* SrCu2Te2 [I4/mmm, No. 139], ε_[100] = +1.2%, uniaxial: DFT-HSE06 lowest q = 0 optical phonon frequency ν_opt (minus sign if imaginary) 42.47 cm-1
* KScSe2 [R-3m, No. 166]: MS1 calculated energy gap 1.97 eV